First-principles data

HSE predicts that the yttrium–aluminum complex (YHf–AlZr) in ordered Hf₀.₅Zr₀.₅O₂ [Pc, no. 7] (polar orthorhombic phase, Hf and Zr in alternate (001) planes, charge -1, spin 1/2, about C1 symmetry, nucleus: Zr with 7 O at 2.03 to 2.31 Å, 4.67 Å from the atom with the most spin) (remark: this charge is never the stable one; the isotropic part is numerically unsure by about 3 MHz; the isotropic part lacks core polarization) has a ⁹¹Zr principal hyperfine coupling constant of smallest magnitude of -1.89 MHz, a ⁹¹Zr principal hyperfine coupling constant of intermediate magnitude of -1.94 MHz and a largest-magnitude principal value of the ⁹¹Zr hyperfine tensor of -4.28 MHz.
HSE gives the yttrium–magnesium complex (YZr–MgZr) in monoclinic zirconium oxide (charge 0, spin 1/2, about C1 symmetry, nucleus: Zr with 7 O at 2.11 to 2.28 Å, 3.12 Å from the atom with the most spin) (remark: the isotropic part is numerically unsure by about 3 MHz; the isotropic part lacks core polarization) a ⁹¹Zr principal hyperfine coupling constant of smallest magnitude of 2.02 MHz, a ⁹¹Zr principal hyperfine coupling constant of intermediate magnitude of 3.35 MHz and a largest-magnitude principal value of the ⁹¹Zr hyperfine tensor of 3.76 MHz.